Calculated properties

m-zirconia, nearest-neighbor Si_{Zr}–Ge_{Zr} pair, charge +1, spin 1/2, about C1 symmetry, nucleus: Zr with 7 O at 2.04 to 2.27 Å, 2.25 Å from the atom with the most spin / r2SCAN on HSE06 geometries (remark: the isotropic part is numerically unsure by about 3 MHz; the isotropic part lacks core polarization; in a test radical the isotropic part was over 25% off the all-electron value) / ⁹¹Zr isotropic hyperfine coupling constant: 5.74 MHz